At the PBEsol level, the NiAs-type nickel(II) sulfide (10-10) surface (11.8 Å thick) shows an average DOS within approximately ±0.2 eV of the Fermi level of 0.690 states/eV per atom.